Within r2SCAN, Ca$_{2}$Ru$_{2}$O$_{7}$ in Fd-3m is found to have a formation energy of -1.97 eV/atom.

Within r2SCAN, Sr$_{4}$Ni$_{2}$Ti$_{2}$O$_{11}$ in I4/mmm is found to have a calculated band gap of 1.18 eV.